Calculated properties

Within HSE06, Ge in P43212 (+1% biaxial strain in the (001) plane, other dimensions held) is found to have a computed band gap of 0.91 eV.

Within HSE06, Cu2SnTe3 in Cc, monoclinic (remark: doubtful) is found to have a computed band gap of 0.30 eV.

ordered HfS1.5Se0.5 in Cm, monoclinic was studied in vdW-DF-C09 (remark: doubtful: it relaxed to a cell whose proportions differ from the given one's by over 8%), where its average volume per atom equals 21.9 Å³ per atom.

Ga3Sn2 in R-3m, rhombohedral was studied in MACE-MPA-0 (machine-learned potential), where its formation energy from the elements equals 0.05 eV/atom.

Cd4SnS3Te2 in R3m was studied in r²SCAN+rVV10, where its unit-cell parameter a equals 4.072 Å, its lattice constant c equals 49.73 Å, its mass per unit volume equals 6.416 g/cm3 and its mean nearest-neighbour (NN) spacing equals 2.828 Å.

ScTaRuIn in P4mm, tetragonal was studied in SCAN, where its average volume per atom equals 18.4 Å³ per atom.

Within PBEsol, K2SiAs2 in Ibam is found to have a bulk modulus of 23 GPa.

Within PBEsol, TiCo2IrSi5 in P3m1, trigonal is found to have a formation energy from the elements of -0.60 eV/atom.

Within MACE-MPA-0 (machine-learned potential), neptunium trihydride in P-3m1, trigonal ((0001) biaxial strain, ε = +2.4%) (remark: doubtful) is found to have a ΔE vs. the undeformed cell of 7.917 meV atom⁻¹ and a mean in-plane stress (negative in compression) of 5.105 GPa.

Within BEEF-vdW, ZrCrGe in I4/mmm, tetragonal (remark: not the ground state; doubtful: it includes the strain energy of another functional's geometry) is found to have a formation energy from the elements of -0.44 eV/atom.

Y6NiGe2 in P-62m, hexagonal ((10-10) plane strained biaxially by +2%, remaining dimensions unchanged) was studied in HSE06, where its electronic density of states near the Fermi level (within about 0.2 eV) equals 1.004 states/eV per atom.

Within r²SCAN, KMnBiCl6 in P312, trigonal (alternating spin-up and spin-down (10-10) planes) is found to have a mass per unit volume of 3.136 g/cm3 and a mean nearest-neighbour (NN) spacing of 2.631 Å.

Within SevenNet-l3i5 (machine-learned potential), Hf2Zr3N4 in P-3m1 is found to have a formation energy from the elements of -1.62 eV/atom.

Within r²SCAN, Fe5Ga2Si in I4/mmm, tetragonal ((001) biaxial strain, ε = -1.5%) is found to have an electronic density of states near the Fermi level (within about 0.2 eV) of 1.028 states/eV per atom, a spin polarization near the Fermi level of -45.72 % and a maximum atom-resolved spin moment of 2.560 Bohr magnetons.

Within PBEsol, FeNi2Ag in P4/mmm is found to have an average volume per atom of 12.2 Å³ per atom.

Zr4Cu3 in I4/mmm, tetragonal was studied in r²SCAN, where its formation energy from the elements equals -0.13 eV/atom.

Within r²SCAN+SOC, Y3LuC3 in Cc, monoclinic is found to have an electron effective mass m* of 0.23 m_e.

Within r²SCAN, tin monoxide in I4/m, tetragonal is found to have a computed lowest direct bandgap of 1.467 eV. In experiments on SnO (P4/nmm), the smallest direct gap is 2.27 eV.

vanadium disulfide in Fd-3m, cubic was studied in r²SCAN, where its mass per unit volume equals 3.587 g/cm3, its mean nearest-neighbour (NN) spacing equals 2.370 Å, its unit-cell parameter a equals 9.481 Å and its average nearest-neighbor distance at the 6-coordinate V site equals 2.370 Å.

Within PBEsol+DMFT, molybdenum monoarsenide in P63/mmc, hexagonal is found to have a largest long-lived d-shell local moment in the paramagnetic state of 0.107 Bohr magnetons, an instantaneous d-shell moment (maximum over sites) of 1.737 Bohr magnetons and a ratio of the quasiparticle effective mass to the band mass of 1.140.

HgInSb in C2/m, monoclinic (cell parameters taken from HgBiSb) was studied in WC, where its electronic density of states near the Fermi level (within about 0.2 eV) equals 0.526 states/eV per atom.

Within PBEsol, CrFePt6 in P4/mmm (+1.6% biaxial strain in the (110) plane, other dimensions held) is found to have a magnetization M of 0.91 μB/atom.

C4H12Br4FeN in F-43m was studied in LDA, where its magnetization M equals 0.23 μB/atom.

Sc2MnCuC in P4/mmm was studied in PET-OMat-S (machine-learned potential) (remark: not the ground state), where its bulk modulus equals 108 GPa.